DFT results

formula; space group; method; result
RhSTe; P21/c; r2SCAN; "quadrupole coupling size (S) 9.11 MHz; highest NQR line (S) 4.77 MHz"
CaMg4Ag5 intermetallic; P4/mmm; r2SCAN; "nearest neighbours (Mg–Ag) 2.84 Å; nearest neighbours (Ca–Ag) 3.18 Å"
Li2Ag2HgF6 (lithium silver mercury fluoride); C2/m; r2SCAN; volume 13 Å³ per atom
Na5LaMo4O16 (sodium lanthanum molybdenum oxide); I41/a; r2SCAN; "electrons per atom (filled shells, La 5d) 1.1; band centre from the valence band top (filled shells, La 5d) -2.59 eV; electrons per atom (filled shells, La 4f) 0.2; band centre from the valence band top (filled shells, La 4f) -1.55 eV; electrons per atom (filled shells, Mo 4d) 3.4; band centre from the valence band top (filled shells, Mo 4d) -3.40 eV"
AgBr4CeI; C2/m; r2SCAN+rVV10; "mean Bader basin volume (Ag) 22.3 Å³; mean Bader basin volume (Ce) 19.6 Å³; mean Bader basin volume (I) 47.1 Å³; mean Bader basin volume (Br) 38.4 Å³"
Tl3Y2USe6 (thallium yttrium uranium selenide); C2/m; r2SCAN+rVV10 shifted to the HSE06 gap; "refractive index at 589 nm (at 25° from b) 2.46; refractive index at 589 nm (at 25° from a) 2.49; refractive index at 589 nm (perpendicular to the ab plane) 2.95"
MgVO3 (magnesium vanadium oxide); Cmcm; r2SCAN+U; "elastic constant (C11) 233 GPa; elastic constant (C12) 79.4 GPa; elastic constant (C13) 35.9 GPa; elastic constant (C22) 193 GPa; elastic constant (C23) 85.8 GPa; elastic constant (C33) 248 GPa"
Fe3Ni3Ga2 intermetallic; Pmmm; r2SCAN; calculated band gap 0.0 eV